{"formula": "Si(GeH₃)₂(OH)–GeH₃ + H2O (aqueous Si–Ge cleavage assisted by NH₃, SiGe cluster model)", "case": "3 additional explicit water molecules, 1 M etchant, associative pathway, not the lowest path found", "xc": "LC-ωPBE-D3(BJ)/SMD//B3LYP-D4", "remark": "this method missed its lab check; ωB97M-V's barriers for Ge and SiGe are far above those from measured etch rates", "overall free-energy barrier ΔG‡ (25 °C, largest climb from the reactants or any earlier minimum) [kJ mol⁻¹]": 59.8}
{"formula": "amorphous phase of In-Ga-Zn-O with 2:1:2 cation stoichiometry", "case": "Zn atom (bonded to 4 O at 1.89 to 2.05 Å), undefected host, quenched structure no. 6", "xc": "r2SCAN meta-GGA", "remark": "such values missed their lab check; a learned potential made the glass", "nuclear quadrupole coupling constant C_Q of ⁶⁷Zn [MHz]": -25.7, "quadrupolar asymmetry parameter ηQ": 0.42}